Calculated properties

Task: estimate the r²SCAN-D4//ωB97X-D3(BJ) result for the gas-phase dissociative ionization e⁻ + InMe2(SH) → InMe2 + SH⁺ + 2 e⁻ (remark: not checked against measurements).
Answer: thermochemical threshold at 0 K 13.68 eV

Q: What does rev-vdW-DF2//r²SCAN+rVV10 give for the reaction [C5HF6O2]* + HfCl4 → Cl* + [C5HF6O2]HfCl3 at a full inhibitor layer of hexafluoroacetylacetone (enol) (bound by Hhfac + NH2* → C5HO2F6* + NH3; 1.7 per nm²) on a-Si$_3$N$_4$ slab terminated by NH$_2$ (4.3 nm⁻²) and NH (4.3 nm⁻²) (1.16 nm² cell) (remark: not checked against measurements; its edge-sharing tetrahedra may be unusually reactive; one patch of a glass that a learned potential made; the slab has a lower form)?
A: The E$_{TS}$ relative to the separated reactants is 1.02 eV, the surface reaction barrier starting from the adsorbed state is 1.56 eV, the ΔE, separated reactants → adsorbed products is -0.71 eV and the reaction energy from the separated reactants to the separated products is -0.11 eV.

Q: What does ωB97M-V//ωB97X-D3(BJ) give for the gas-phase dissociation SiF3(SH)⁺ → SiF2(SH) + F⁺ (remark: not checked against measurements)?
A: The dissociation energy (T = 0 K) is 13.66 eV.

Task: estimate the HSE06 on r²SCAN+rVV10 geometries result for tetragonal (P42/nmc) ZrO2 with La on 12.5% of the cation sites and compensating vacancies on 3.12% of the O sites, with the dopants filling adjacent cation planes in turn, normal to the polar phase's a axis (stress-free, Zr28La4O62 cell) (remark: not checked against measurements; the tetragonal cell is distorted, and is tetragonal only on average).
Answer: calculated band gap (counting any defect levels) 5.52 eV

Q: What does RPBE give for the Σ41 (443)[1-10] symmetric tilt grain boundary in CsCl-type NiAl (remark: not checked against measurements)?
A: The GB energy is 0.797 J/m^2.

Q: What does r²SCAN give for an extra copper atom in amorphous hydrogenated silicon carbide (a-SiC:H) with H content of 42% (charge 0, mean over cells) (remark: the glass is a bond-switching model)?
A: The initial-state total magnetic moment for migration is 1 Bohr magnetons, the d$_{NN}$(Cu) in the initial state of migration is 1.74 Å and the strain energy of the glass in the initial state of migration is 2.61 eV.

Task: estimate the ωB97X-D3(BJ) result for the gas-phase silylation reaction MoO$_2$Br$_2$ + SiHCl$_3$ → MoO$_2$(SiCl$_3$)Br + HBr (remark: a species has a lower, rearranged form).
Answer: 298 K reaction entropy at 1 bar -8.7 J/(mol K) and ZPE correction to ΔH$_{rxn}$ -8.1 kJ mol⁻¹

Task: estimate the B2GP-PLYP-D3(BJ)//ωB97X-D3(BJ) result for gaseous BMe(PH3) (name: methyl(phosphine)boron) (remark: a ground state's spin is unsure).
Answer: electronic energy of the singlet state with respect to the triplet state 0.08 eV

Task: estimate the r²SCAN with half a core hole result for an O atom (of a hydroxyl; neighbours In at 2.23 Å (which has 6 O), In at 2.25 Å (6 O), In at 2.36 Å (6 O); H at 0.989 Å; 0.99 Å from the defect) at interstitial H (charge +1; as a hydroxyl; nearest metals In at 2.6 Å, In at 2.7 Å, In at 2.8 Å, In at 2.9 Å and In at 3.0 Å) in amorphous ternary oxide containing indium and gallium in a mole ratio of 3 to 1 (remark: such values missed their lab check; a learned potential made the glass; includes a lasting rearrangement of the glass).
Answer: O K-edge onset energy relative to that of the same atom in the defect-free cell 2.03 eV and O K-edge absorption centroid shift relative to the same atom without the defect 1.71 eV

Q: What does r²SCAN give for Ag on Ge's site in GeSi3 in P-4m2 (an ordered alloy) (remark: the spin is unsure)?
A: The number of unpaired electrons (q = 0) is 1 and the μ_Ag in the PAW sphere at defect charge state q = 0 is 0.10 Bohr magnetons.

Q: What does r²SCAN-D4//ωB97X-D3(BJ) give for the gas-phase abstraction Ru(C2H5)Cp(CO)2 + NH2 → Ru(CH3CH)Cp(CO)2 + NH3 (remark: the same calculation in ωB97M-V missed its lab check on activation energies)?
A: The enthalpic barrier at 298 K from infinitely separated reactants along the doublet reaction path is -14.5 kJ mol⁻¹.

Q: What does r²SCAN+rVV10 on rev-vdW-DF2 geometries give for an ordered monolayer of the aminosilane C15H35NSi (O-H* + R-SiMe2(NMe2) → O-SiMe2R* + HNMe2, R = undecyl) on (0001) plane of low quartz (α-SiO$_2$) with a silanol number of 9.7 OH/nm² (all geminal) (1.95 molecules per nm², 2 per cell) (remark: this kind of calculation missed its lab check; such changes were mostly too negative)?
A: The WF shift vs. uncoated substrate (flat-band vacuum-level step) is -0.89 eV.

Q: What does rev-vdW-DF2 with HSE06 band edges give for a Ti$_{Al}$ center in Al7 N8 Sc1 in Cm (an ordered alloy, on the 2a site with 4 N neighbours at a mean 1.91 Å, with the pure elements as reservoirs) (remark: not checked against measurements)?
A: The formation energy ΔE$_f$ with the Fermi level at the center of the bandgap is 0.10 eV and the ground-state defect charge for E$_F$ − E$_V$ = E$_g$/2 is 1 e.

Q: What does harmonic transition-state theory on RPBE//rev-vdW-DF2 give for CCHCHCHCO* → CHCHCHC* + CO* on Rh(211)?
A: The log10(k$_f$/s⁻¹) at 200 °C is 10.2, the log10(k$_f$/s⁻¹) at 300 °C is 10.9, the log10(k$_f$/s⁻¹) at 400 °C is 11.4 and the log10 of the reverse rate constant in s⁻¹ at 300 °C, per site at unit coverages is 1.9.

Task: estimate the ωB97M-V/SMD//B3LYP-D4 result for the first transition state in the aqueous cleavage of the Si-H bond of Si(OH)-H on an edge of a ten-atom cage cut from silicon and capped with H, as on a (100) face (a cluster model of silicon) by HF (3 further explicit waters, etchant at 1 mol/L, associative path; at this point: Si-F forms and 2 H transfers).
Answer: Si–H(leaving group) Wiberg bond index 0.87, IAO atomic charge at the Si centre 0.92 e, leaving H atom charge (IAO) -0.18 e and Wiberg bond index of the forming Si–F bond 0.31

Q: What does r²SCAN+rVV10 give for a C atom (bonded to 3 H and C; 0.5 Å above the adsorbate-free surface's top heavy atom; one of 3 alike) of intact adsorbed Si(OEt)4 on clean amorphous InGaZnO$_4$ surface (coverage 0.86 per nm²) (remark: one small patch, and a learned potential made the glass; at best metastable, as a reacted form is lower)?
A: The shortest C–H bond length is 1.09 Å, the longest C–H bond length is 1.10 Å and the C–C bond length is 1.51 Å.

Task: estimate the r²SCAN ΔSCF result for the In$_{Si}$-Si$_{i}$ associate in c-silicon (charge +1, atom: In with 5 Si at 2.42 to 2.72 Å, part of the defect) (remark: such values missed their lab check, which had only other elements; one k-point can split like atoms by about 0.3 eV).
Answer: In 3d core-level shift with respect to In_Si in the -1 charge state 1.62 eV, initial-state contribution to the In 3d core-level shift relative to substitutional In on the Si site in charge state -1 1.64 eV and final-state contribution to the In 3d core-level shift relative to In on the Si site in charge state -1 -0.02 eV

Q: What does r²SCAN give for Cu-site Ga at the energy barrier top for 1/2[1$\bar{1}$0] shear on (110) in Cu (copper) in Fm$\bar{3}$m (remark: not checked against measurements)?
A: The segregation energy at the site closest to the fault plane (negative = bound) is -0.097 eV.

Q: What does a mean-field microkinetic model on r²SCAN+rVV10//rev-vdW-DF2 (worse than guessing on published processes) give for thermal ALD of Ru on Ru(10$\bar{1}$5) using RuO$_4$ and N$_2$H$_4$ (doses: 10 Pa for 2 s then 100 Pa for 10 s, with 5 s purges) (remark: this model missed its lab check; every site acts as a step edge in the model)?
A: The ALD window lower temperature limit, 50–400 °C scan is 250 °C and the highest temperature of the ALD window, scanned from 50 to 400 °C is 400 °C.

Task: estimate the harmonic transition-state theory on RPBE//rev-vdW-DF2 result for the reaction Mo((CH3)3CN)2(N(CH3)2)2* → Mo((CH3)3CN)2(CH3NCH2)(N(CH3)2)* + H* on Mo(110) precovered with 4.6 NH per nm² (1.75 nm² cell) (remark: may be too fast, as any rise to the separated fragments isn't counted).
Answer: log10 of the reactive uptake coefficient at 300 °C, excluding site blocking by the layer -23.3

Task: estimate the RPBE on r²SCAN geometries result for silicon interstitial in amorphous Ta$_{36}$Si$_{14}$N$_{50}$ (relaxed from the largest voids, mean over sites) (remark: the same calculation in r2SCAN missed its lab check; a learned potential made the glass; some hops don't start from their lowest state; the glass settled further at some sites; single hops understate the barrier to diffusion).
Answer: single-hop diffusion barrier, easiest hop 1.06 eV and saddle-point solution energy of the lowest-barrier hop vs. bulk Si 1.85 eV

Q: What does PBE0-D3(BJ)//ωB97X-D3(BJ) give for the gas-phase dissociation GeMe2Et → GeMe2 + C2H5 (remark: not checked against measurements; a structure keeps a stray imaginary mode)?
A: The bond dissociation energy D_0 is 1.93 eV.

Q: What does r²SCAN ΔSCF give for a Zn atom (neighbours O at 1.93, 1.96, 2.03 and 2.06 Å; nearest metal Zn at 2.97 Å; 2.26 Å from the defect) at an O vacancy (charge +2; the missing O was bonded to 1 In, 1 Ga and 1 Zn; nearest metals Zn at 2.3 Å, Ga at 2.7 Å, In at 3.0 Å, In at 3.1 Å and Ga at 3.4 Å) in amorphous InGaZnO_x (In/Ga/Zn molar ratio 2/1/2) (remark: not checked against measurements; a learned potential made the glass; without the cell's charged background, about 0.2 eV higher per unit of positive charge)?
A: The Zn 2p chemical shift in binding energy, referenced to the average of all Zn sites in the defect-free film is 0.13 eV.

Q: What does binary-encounter-Bethe (BEB) theory on Hartree-Fock orbitals with an ωB97M-V threshold give for gaseous HfCpCl (name: chloro(cyclopentadienyl)hafnium) (remark: not checked against measurements; Hartree-Fock's electronic state may differ from DFT's; a ground state's spin is unsure; spin-contaminated)?
A: The electron collisional ionisation rate coefficient in a Maxwellian plasma with kT_e = 2 eV is 1.7e-15 m³/s, the electron collisional ionisation rate coefficient in a Maxwellian plasma with kT_e = 3 eV is 8.4e-15 m³/s, the electron collisional ionisation rate coefficient in a Maxwellian plasma with kT_e = 5 eV is 3.8e-14 m³/s and the electron collisional ionisation rate coefficient in a Maxwellian plasma with kT_e = 10 eV is 1.6e-13 m³/s.